DFT results

| formula | symmetry | case | theory | average displacement of first-nearest-neighbor atoms away from the defect site [Å] | maximum atomic displacement in the host lattice [Å] |
|---|---|---|---|---|---|
| monoclinic ordered Si0.5Ge0.5 | Cm | Si_Ge× defect (site 1 of 6), simulation box of 36 atoms | PBEsol | -0.039 | 0.057 |
| orthorhombic LiLaSnP2 | Pmmm | V_P× defect, simulation box of 30 atoms | PBEsol | -0.321 | 0.321 |
| monoclinic ordered Ga1.5Al0.5O3 | Cm | V_Ga× defect (site 1 of 3), simulation box of 30 atoms | PBEsol | 0.168 | 0.339 |
| trigonal ScIn2Al3N6 | P31m | V_In× defect, simulation box of 36 atoms | PBEsol | 0.022 | 0.195 |
| Sn2SSe3 | P3m1 | neutral Sn-on-S antisite, 24-atom cell | PBE+D3(BJ) | -0.001 | 0.237 |
| tetragonal Ba2CuHgS4 | P4/mmm | V_Hg× defect, simulation box of 32 atoms | r2SCAN | 0.326 | 0.611 |
| orthorhombic Ta2WMoP4 | Amm2 | V_Ta× defect (site 2 of 2), simulation box of 24 atoms | r2SCAN | -0.069 | 0.091 |
| tetragonal IrPdGe | P4/nmm | Pd_Ir× defect, simulation box of 24 atoms | PBE | -0.035 | 0.260 |
| Ga2PAs | R3m | neutral Ga-on-P antisite (site 2 of 2), 32-atom cell | PBEsol | 0.069 | 0.081 |
| monoclinic HfTi2VO8 | Pm | v_O× defect (site 6 of 8), simulation box of 24 atoms | r2SCAN | -0.007 | 0.211 |
| SnSi3O8 | Cmmm | neutral O vacancy (next to 2 Si and 1 Sn), 24-atom cell | r2SCAN | -0.087 | 0.504 |
| trigonal Hf2TaNbN4 | P3m1 | V_Nb× defect, simulation box of 32 atoms | PBE | 0.069 | 0.093 |
| ilmenite-type LiNbO3 | - | V_Nb× defect, simulation box of 40 atoms | PBE | 0.496 | 0.536 |
| tetragonal Re3MoO12 | P4/mmm | V_O× defect (site 4 of 4), simulation box of 32 atoms | r2SCAN | 0.095 | 0.163 |
| triclinic In2Ga2AsSb3 | P1 | V_Sb× defect (site 3 of 3), simulation box of 32 atoms | r2SCAN | -0.328 | 1.121 |
| orthorhombic ordered W0.375Mo0.625 | Pmmm | V_W× defect (next to 6 Mo and 2 W), simulation box of 32 atoms | PBE | -0.023 | 0.034 |
| cubic ordered Sn0.75Si0.25C | P-43m | V_C× defect, simulation box of 32 atoms | LDA | -0.042 | 0.154 |
| rock-salt TaC | - | V_C× defect, simulation box of 32 atoms | r2SCAN | 0.020 | 0.020 |
| hexagonal ordered Si0.5Ge0.25Sn0.25 | P-6m2 | V_Sn× defect, simulation box of 32 atoms | PBEsol | -0.588 | 0.689 |
| monoclinic Y2HfTiO7 | Cm | V_O× defect (site 2 of 5), simulation box of 33 atoms | PBEsol | 0.040 | 0.181 |
| BiIn3O6 | R3 | neutral In vacancy (site 1 of 3), 30-atom cell | PBEsol | 0.231 | 0.436 |
| monoclinic ZrAl3 | C2/m | V_Al× defect (site 2 of 3), simulation box of 32 atoms | PBE | -0.036 | 0.123 |
| monoclinic VPO5 | C2/m | v_P× defect, simulation box of 28 atoms | PBEsol | -0.397 | 1.827 |
| 15R-SiC | R3m | neutral C vacancy (site 4 of 5), 40-atom cell | PBEsol | 0.002 | 0.075 |
| monoclinic GaAl4As4Sb | Cm | V_As× defect (site 4 of 4), simulation box of 30 atoms | PBE | -0.415 | 1.111 |
| trigonal In3AlGa2P6 | P31m | P_Ga× defect, simulation box of 36 atoms | r2SCAN | 0.035 | 0.162 |
| CdInGaO4 | Imma | neutral Cd vacancy, 28-atom cell | PBE | 0.093 | 0.158 |
| rhombohedral RuAl2B6 | R-3m | B_Al× defect, simulation box of 36 atoms | PBE | -0.047 | 0.554 |
| trigonal ordered HfS1.5Se0.5 | P3m1 | S_Se× defect, simulation box of 24 atoms | PBE+D3(BJ) | -0.022 | 0.023 |
| fluorite-type CoSi2 | Fm-3m | neutral Co-on-Si antisite, 24-atom cell | PBE | -0.012 | 0.013 |
| trigonal Si3GeSn2 | P3m1 | V_Ge× defect, simulation box of 24 atoms | r2SCAN | -0.498 | 1.234 |
| monoclinic ordered Ge0.5Si4.5C2 | Cm | V_C× defect (site 4 of 4), simulation box of 42 atoms | r2SCAN | -0.223 | 1.457 |